1. dangling bond on an As atom back-bonded to two Ga atoms close to the As-terminated GaAs(001)/Al2O3 interface, 0.7 Å into the GaAs from interface 1, the upper As-terminated (001) face of GaAs against Al2O3, total charge 0, reaction: among the atoms of As• + NH3, a step that breaks As-As, Al-N and N-H and forms As-N, As-H and Al-N: DFT-HSE06 (remark: one path at one site in one model; a more direct path may be much lower; the dangling bond's spin starts on another atom; more than one step, with one saddle converged; not checked against measurements) E_TS relative to neutral DB + NH3(g) 2.37 eV